Computed values

At the DFT (PBEsol) level, Nb6VPt (I4/mmm) shows a K_0 of 202 GPa. At the PET-OMAD-S (machine-learned potential) level, VRh8 (I4/mmm) (remark: without LO-TO splitting) shows a highest-frequency Γ mode without LO–TO splitting of 255 cm^-1. According to r2SCAN+rVV10, Ru2PtNiAl4(11-20) surface (R-3m) (10.5 Å film) has a surface energy of 2.23 J m⁻². At the DFT-LDA level, neutral Ir on the Ag site in Ba2IrAgC (P4/mmm) (30-atom cell, from the pure elements) shows an energy of formation of 1.57 eV. At the HSEsol level, In2GaAlSe6 (C2/c) shows a theoretical VBM–CBM gap of 1.37 eV. At the rVV10 level, a two-dimensional (2D) nanosheet of ScPoBr (Pmmn) (1 layer) shows a theoretical minimum direct band gap of 0.416 eV. According to r2SCAN meta-GGA, the (100) surface of Na2AgAsS4 (I-4) (3.5 Å film) has a conduction band minimum below the vacuum level of 3.74 eV. At the DFT (PBEsol) level, ordered Sn0.25Ge0.5Si0.25SeS (P2) shows a polycrystalline shear modulus in the Voigt-Reuss-Hill approximation of 11.97 GPa, a VRH-averaged elastic modulus E of 29.65 GPa, a highest Γ-point phonon frequency of the simulation cell of 514.9 cm^-1, a mixing energy relative to SnGe2SiSe8 and SnGe2SiS8 in the P2 structure of 4.279 meV atom⁻¹, a ν_H of 0.238 and an aggregate compressional wave velocity V_P of 2.972 km/s. According to PET-MAD-S 1.6+D3(BJ) (machine-learned potential), BaAgAuF12 (Pmm2) (remark: doubtful: the cell and its end members may not have kept one structure) has a mixing energy relative to BaAu2F12 and BaAg2F12 in the P-4m2 structure of -6.899 meV atom⁻¹. According to HISS, Hf5Ru4Co(101) surface (P4/mmm) (12.5 Å film) has an electronic density of states near the Fermi level (within about 0.2 eV) of 0.189 states/eV per atom. At the DFT (PBEsol) level, SrRhGa(101) surface (P4/nmm) (3.7 Å film) (remark: doubtful) shows an electronic density of states near the Fermi level (within about 0.2 eV) of 0.508 states/eV per atom. At the r2SCAN meta-GGA level, ordered Ba0.75Sr0.25Se0.25Te0.75 (Amm2) shows an orientationally averaged effective hole mass (harmonic average) of 0.439 mₑ, a polycrystalline shear modulus in the Voigt-Reuss-Hill approximation of 19.86 GPa, a VRH-averaged elastic modulus E of 49.68 GPa, a mixing energy relative to Ba4SeTe3 and Sr4SeTe3 in the Cmmm structure of 13.59 meV atom⁻¹, a ν_H of 0.251 and an aggregate compressional wave velocity V_P of 3.489 km/s.